Calculated properties

formula; system; theory; remark; O–Ti bond length [angstrom]; surface–adsorbate O–Hf bond length [angstrom]; H···acceptor distance of the hydrogen bond accepted from O [angstrom]
hydroxylated anatase TiO2(001), with 4.7 terminal OH per nm²; "surface O atom (bonded to Ti, and to Hf of the adsorbate; accepting an H bond from O; 0.1 Å above the adsorbate-free surface's top heavy atom) beside reacted Hf(NMe2)4 (turned into C8H25HfN4 (with H from the slab, on O and Ti)), coverage 0.78 per nm²"; r²SCAN+rVV10; "the real surface's full reconstruction is left out; other products may be lower"; 1.76; 2.23; 1.66